DFT results

| Formula | Space group | Case | Functional | Remark | Result |
|---|---|---|---|---|---|
| monoclinic HfO2 | - | V_{O}-V_{O} complex, charge -1, spin 1/2, on the O site with 4 Hf at a mean 2.20 Å and the O site with 4 Hf at a mean 2.20 Å, about Ci symmetry, nucleus: Hf with 7 O at 2.02 to 2.25 Å, 3.91 Å from the atom with the most spin, mean of 2 alike | HSE | - | net spin on the atom (in its Voronoi cell) 0.001 electrons; net d spin on the atom (in its PAW sphere) 0.001 electrons |
| 4H-SiC | - | Cu_{Si} center, 4H polytype, charge -2, spin 1/2, on the hexagonal site of Si, about Cs symmetry, nucleus: Si with 4 C at 1.82 to 1.90 Å, 3.08 Å from the atom with the most spin, mean of 4 alike | HSE | - | net spin on the atom (in its Voronoi cell) 0.002 electrons; net s spin on the atom (in its PAW sphere) -0.001 electrons; net p spin on the atom (in its PAW sphere) -0.002 electrons; net d spin on the atom (in its PAW sphere) 0.003 electrons |
| alpha-quartz SiO2 | #154 | C_{Si} center, charge -1, spin 1/2, about C1 symmetry, nucleus: Si with 4 O at 1.60 to 1.63 Å, 2.9 Å from the atom with the most spin | DD-PBE0 on HSE06 geometries | this charge is never the stable one | net spin on the atom (in its Voronoi cell) 0.019 electrons |
| diamond cubic Si | #227 | V_{Si}-O_{i} complex, charge -1, spin 1/2, about C2v symmetry, nucleus: Si with 4 Si at 2.36 to 2.37 Å, 6.08 Å from the atom with the most spin, mean of 2 alike | DD-PBE0 on HSE06 geometries | - | net spin on the atom (in its Voronoi cell) 0.013 electrons |
| beta-Si3N4 | - | Fe_{i} center, charge 0, spin 1, about S6 symmetry, nucleus: Si with 4 N at 1.73 to 1.74 Å, 5.76 Å from the atom with the most spin, mean of 6 alike | DD-PBE0 on HSE06 geometries | - | net spin on the atom (in its Voronoi cell) -0.001 electrons |
| rutile SnO2 | P42/mnm | Al on Sn's site next to a vacancy of O, charge +2, spin 1/2, about Cs symmetry, nucleus: Sn with 6 O at 2.04 to 2.13 Å, 4.61 Å from the atom with the most spin, mean of 2 alike | HSE | - | net spin on the atom (in its Voronoi cell) 0.000 electrons; net s spin on the atom (in its PAW sphere) -0.001 electrons; net d spin on the atom (in its PAW sphere) 0.001 electrons |
| cubic diamond (C) | - | N_{C}-V_{C} complex, charge -2, spin 1/2, about Cs symmetry, nucleus: C with 4 C at 1.54 to 1.56 Å, 2.46 Å from the atom with the most spin, mean of 2 alike | r2SCAN on HSE06 geometries | - | net spin on the atom (in its Voronoi cell) 0.026 electrons |